First-principles data

Ti7P4 in C2/m
functional: r²SCAN
magnetisation: 0.028 T
spin polarisation at Fermi level: 9 %

YScSe2 in R-3m
functional: r²SCAN
width of hyperbolic range: 0.00 eV
mean interband ε2 from 800 to 2500 nm: 4.3

CuMg2WO6 in P1
functional: r²SCAN+U
electrons per atom (filled shells, Cu 3d): 9.2
band centre from the valence band top (filled shells, Cu 3d): -3.34 eV
electrons per atom (filled shells, W 5d): 3.0
band centre from the valence band top (filled shells, W 5d): -4.73 eV
electrons per atom (filled shells, O 2p): 5.1
band centre from the valence band top (filled shells, O 2p): -2.77 eV

Ba2Zn4Ge3Bi in P-4m2
functional: r²SCAN
states at the Fermi level: 0.20 per eV per atom

Ni2FeGa in P4/mmm
functional: r²SCAN
site moments (Ni): 0.61 μB
site moments (Fe): 2.96 μB
site moments (Ga): -0.05 μB

SrZnSi2 in Cmcm
functional: r²SCAN
nearest neighbours (Si–Si): 2.40 Å
nearest neighbours (Zn–Si): 2.44 Å
nearest neighbours (Sr–Si): 3.26 Å

BiMoO4F in C2/m
functional: r²SCAN
quadrupole coupling size (Mo): 1.81 MHz
highest NQR line (Mo): 0.481 MHz
field gradient Vzz (F): 7.93 ×10²¹ V/m²
field gradient's asymmetry (F): 0.23

CaAu9Bi2 in P63/mmc
functional: r²SCAN
field gradient Vzz (Ca): 1.88 ×10²¹ V/m²
field gradient's asymmetry (Ca): 0.00
quadrupole coupling size (Ca): 1.86 MHz
highest NQR line (Ca): 0.398 MHz
field gradient Vzz (Bi): -4.65 ×10²¹ V/m²
field gradient's asymmetry (Bi): 0.00